With r²SCAN, we obtain for monoclinic Mo1 N5 Ta2 in C2, #5 a maximum magnetic moment on an individual atom of 0.36 μ_B, a μ<sub>0M</sub> of 0.00 T and a lowest energy among non-FM spin configurations, referenced to FM of -6 meV per magnetic atom.
Calculations on monoclinic Co2 H1 Sc1 in C2/m, #12 with r²SCAN yield a net spin moment of 0.4 μB/atom.
Calculations on monoclinic Fe1 O4 Zr1 in P2<sub>1</sub>/c, #14 with r²SCAN+U yield a theoretical density of 5.33 g/cm³ and a ΔE vs. competing phases of 98 meV per atom.
Calculations on monoclinic Au2 Ni2 Se5 in P2/m, #10 with r²SCAN+rVV10 yield a maximum magnetic moment on an individual atom of 0.35 μ_B, a μ<sub>0M</sub> of 0.00 T, an absolute value of the spin polarization at E<sub>F</sub> of 0.00 % and a lowest energy among non-FM spin configurations, referenced to FM of -5 meV per magnetic atom.
Calculations on rhombohedral tungsten(III) oxide in R-3c, #167 with r²SCAN yield a bulk modulus B of 317 GPa.
With r²SCAN, we obtain for trigonal Li7 N3 Ni2 in P-3m1, #164 a theoretical density of 2.69 g/cm³, a ΔE vs. competing phases of 2 meV per atom and a cohesive energy (E<sub>coh</sub>) of 3.32 eV atom⁻¹.
Calculations on PtSb2S4 in P4/ncc with HSE06+D3 yield a calculated band-gap energy of 1.1 eV.
With r²SCAN+rVV10, we obtain for monoclinic Ag4 P3 in C2/m, #12 (nonmagnetic calculation) an average volume per atom of 18 Å3/atom.
Calculations on Fe11V8O30 in P-1 with r²SCAN+U yield an average volume per atom of 10 Å3/atom.
With HSE06, we obtain for hexagonal zirconium ditelluride in P6<sub>3</sub>/mmc, #194 a calculated band-gap energy of 0.0 eV.
Calculations on rhombohedral Ga1 Mo1 O3 in R-3, #148 with HSE06 yield a net spin moment of 0.0 μB/atom.
Calculations on monoclinic Mo1 O4 Zr1 in P2<sub>1</sub>/c, #14 with r²SCAN yield a ΔH<sub>f</sub> of -2.9 eV atom⁻¹.